Task: estimate the r2SCAN+rVV10 result for a gain peak (mostly the antisymmetric Si-O stretch of O bonded to two Si) in the infrared difference spectrum (after less before, reacting groups only, field normal to the surface, 20 cm-1 line width) of the step O-H* + SiMe3(NC4H8) → O-SiMe2(NC4H8)* + CH4 on a-SiO₂ (4.1 OH/nm²) (supercell cross-section 1.5 nm²) (remark: not checked against measurements; one small patch, and a learned potential made the glass; the product may have lower forms).
Answer: IR intensity gain per cell, expressed as a single line of equal peak height 240 km/mol